When the reaction Hf(NEtMe)4 → Hf(NEtMe)3* + NEtMe* (Hf(NEtMe)4 = tetrakis(ethylmethylamido)hafnium) at a full inhibitor layer of pyridine (bound by pyridine → pyridine*; 2.5 per nm²) on clean (0001) facet of Ru (1.57 nm² cell) is calculated with rev-vdW-DF2//r²SCAN+rVV10 (remark: not checked against measurements; an unconfirmed saddle; the inhibitors move aside, over an unknown barrier), the activation energy from the adsorbed state is 1.43 eV.

We ran transition-state theory on r²SCAN+rVV10 on the reaction Ru(CO)3(dmbd·H)* + H2 → Ru(CO)2(dmbd·H)(H2)* + CO on TiN(111), with a full layer of O in the places of the next N, and H on one O in three, carrying the product of O-H* + Ru(dmbd)(CO)3 → O-Ru(CO)3(dmbd·H)* (0.93 nm² cell, gas at 10 Pa) (remark: not checked against measurements) and found that its log10 of the fraction of impinging molecules that react at 250 °C is -7.3.

When the reaction O-H* + HfCl4 → O-HfCl3* + HCl at a full inhibitor layer of imidazole (bound by imidazole + OH* → C3H3N2* + H2O; 3.3 per nm²) on amorphous HfO2 with 6.7×10¹⁴ OH/cm² (1.19 nm² cell) is calculated with rev-vdW-DF2//r²SCAN+rVV10 (remark: not checked against measurements; one patch of a glass that a learned potential made), the energy of the adsorbed products relative to the separated reactants is -0.88 eV.

When the reaction [C8H20NSi]* + HfCl4 → Cl* + [C8H20NSi]HfCl3* at a full inhibitor layer of butyl(dimethylamino)dimethylsilane (bound by SiMe2(nBu)(NMe2) → SiC8H20N* + ½ H2; 2.0 per nm²), less one molecule per cell, on bare W(110) (1.48 nm² cell, gas at 10 Pa) is calculated with transition-state theory on r²SCAN+rVV10 (remark: not checked against measurements; from a constrained structure, not a true saddle; with estimated vibrations), the log10 of the pre-exponential factor for the reaction from the adsorbed state in s⁻¹ at 250 °C is 11.3.

We ran rev-vdW-DF2//r²SCAN+rVV10 on the reaction CCTBA → Co2(CO)5(C6H10)* + CO* (CCTBA = dicobalt hexacarbonyl tert-butylacetylene) at a full inhibitor layer of aniline (bound by aniline → C6H6N* + ½ H2; 5.4 per nm²) on clean (111) facet of Cu (1.48 nm² cell) (remark: not checked against measurements; a structure isn't fully relaxed; a surface atom is drawn up, over an unknown barrier; from a constrained structure, not a true saddle; its electronic state is in doubt) and found that its transition-state energy relative to the separated reactants is 1.36 eV and its activation energy from the adsorbed state is 1.95 eV.

We ran transition-state theory on ωB97M-V//r²SCAN+rVV10 on the reaction O-H* + Ru(tmm)(CO)3 → O-Ru(CO)3(tmm·H)* (Ru(tmm)(CO)3 = tricarbonyl(trimethylenemethane)ruthenium) at a full inhibitor layer of (tert-butyl)(dimethylamino)dimethylsilane (bound by SiMe2(tBu)(NMe2) + H* → SiC6H15* + C2H7N; 0.7 per nm²) on amorphous SiO2 with a methylated surface, used as a model of SiOCH, having 2.8 Si-CH3 and 1.4 OH per square nanometer (1.45 nm² cell, gas at 10 Pa) (remark: not checked against measurements; one patch of a glass that a learned potential made; the slab may have a lower form; with estimated vibrations) and found that its activation energy for reaction out of the adsorbed state from the Arrhenius equation at 250 °C is 1.93 eV, its log10(k/s⁻¹) from the adsorbed state at 250 °C is -5.5, its log10 of the rate constant of the reverse reaction in s⁻¹ at 250 °C is 2.1 and its log10(forward TOF / s⁻¹) at 250 °C, without the back reaction is -14.0.